[r2SCAN+rVV10] Sc3YLa3Se8 (space group R-3m): La 5d PDOS per atom integrated over occupied states = 2.1, La 4f PDOS per atom integrated over occupied states = 0.2, occupied La 4f band centre relative to EF = -2.52 eV, Y 4d PDOS per atom integrated over occupied states = 1.9, Sc 3d PDOS per atom integrated over occupied states = 1.8, occupied Sc 3d band centre relative to EF = -3.33 eV